DFT results

## TeSe2O6 (P2_1/c)
DFT (PBEsol) results
volume: 16.5 Å³/atom